Calculated properties

formula, space group, theory, bandgap calculated using HSE06 with SOC [eV], "E_inv (HSE06, negative for inverted bands) [eV]"
Sb2Po2S, R-3m, HSE06 with spin-orbit coupling, 0.07, -0.78
GaSn4Sb, No. 186, HSE06 with spin-orbit coupling, 0.00, -0.07
CdSn2, No. 166, HSE06 with spin-orbit coupling, 0.00, 0.08
Hg2CdSe2, No. 166, HSE06 with spin-orbit coupling, 0.11, 0.46
tetradymite-type Bi2Te2Se, -, HSE06 with spin-orbit coupling, 0.31, -0.46
SrHgSn, No. 186, HSE06 with spin-orbit coupling, 0.00, -1.13
In4Bi3Sb, No. 215, HSE06 with spin-orbit coupling, 0.00, -1.61
Be4Ge5Sb6Te, No. 216, HSE06 with spin-orbit coupling, 0.09, 0.09